DFT results

We ran r²SCAN on Ba3CoN3 [P63/m] and found that its cell volume per atom is 23 Å3/atom.